Simulation summary

Gd4LuSc3O12 [P-1] by PBE => average distance d$_{avg}$ from Lu to the 6 nearest atoms 2.205 Å
LuScGeSiO7 [P1] by r2SCAN => average distance d$_{avg}$ from Lu to the 6 nearest atoms 2.243 Å
rhombohedral LuInAl$_{2}$O$_{6}$ [R3] by PBEsol (remark: doubtful) => average distance d$_{avg}$ from Lu to the 6 nearest atoms 2.231 Å